DFT results

the gas-phase dissociative ionization e⁻ + ZnMe(CH2SiMe3) → Zn(CH2SiMe3) + CH3⁺ + 2 e⁻ by PBE0-D3(BJ)//ωB97X-D3(BJ) (remark: not checked against measurements) => thermodynamic threshold energy at 0 K 13.03 eV
gas-phase ion-pair formation e⁻ + AlMe(AsH3) → Al(AsH3)⁺ + CH3⁻ + e⁻ by B2GP-PLYP-D3(BJ)//ωB97X-D3(BJ) (remark: not checked against measurements) => thermodynamic threshold energy at 0 K 8.22 eV
the gas-phase dissociative ionization e⁻ + FeH → Fe⁺ + H + 2 e⁻ by PBE0-D3(BJ)//ωB97X-D3(BJ) (remark: not checked against measurements; a ground state's spin is unsure) => thermodynamic threshold energy at 0 K 9.67 eV
gas-phase dissociative electron attachment e⁻ + AlH(SiMe3) → Al(SiMe3) + H⁻ by CCSD(T)//ωB97X-D3(BJ) (remark: not checked against measurements) => thermodynamic threshold energy at 0 K 1.56 eV
Br atom elimination from AlClBr upon gas-phase electron capture to leave the AlCl⁻ anion by r²SCAN-D4//ωB97X-D3(BJ) (remark: not checked against measurements) => thermodynamic threshold energy at 0 K 2.37 eV
gas-phase dissociative ionization e⁻ + GeH2(OMe2) → GeH2 + Me2O⁺ + 2 e⁻ by PBE0-D3(BJ)//ωB97X-D3(BJ) (remark: not checked against measurements) => thermodynamic threshold energy at 0 K 10.28 eV
gas-phase dissociative electron attachment e⁻ + CrO2HEt → Cr(O)HEt + O⁻ by ωB97M-V//ωB97X-D3(BJ) (remark: not checked against measurements; unsure, as CCSD(T) disagrees; the double hybrid and the other functionals disagree) => thermodynamic threshold energy at 0 K 3.29 eV
gas-phase electron-impact dissociative ionization e + Co(CO)₃(NO) → Co(CO)₂(NO)⁺ + CO + 2e by r²SCAN-D4//ωB97X-D3(BJ) (remark: not checked against measurements) => thermodynamic threshold energy at 0 K 10.03 eV
the gas-phase dissociative ionization e⁻ + HNEtMe → NHEt + CH3⁺ + 2 e⁻, parent molecule: ethylmethylamine by ωB97M-V//ωB97X-D3(BJ) => thermodynamic threshold energy at 0 K 13.16 eV
electron-induced loss of a singly charged fluorine cation from gas-phase ZrF₃(OH) leaving neutral ZrF₂(OH) and 2 free electrons by B2GP-PLYP-D3(BJ)//ωB97X-D3(BJ) (remark: not checked against measurements) => thermodynamic threshold energy at 0 K 24.07 eV
the gas-phase dissociative electron attachment e⁻ + Ge(O)H → GeH⁻ + O by ωB97M-V//ωB97X-D3(BJ) (remark: not checked against measurements) => thermodynamic threshold energy at 0 K 3.36 eV
electron-impact ion-pair formation from gas-phase TiF₃(NH₂) giving TiF₂(NH₂)⁺ and F⁻ by B2GP-PLYP-D3(BJ)//ωB97X-D3(BJ) (remark: not checked against measurements) => thermodynamic threshold energy at 0 K 10.48 eV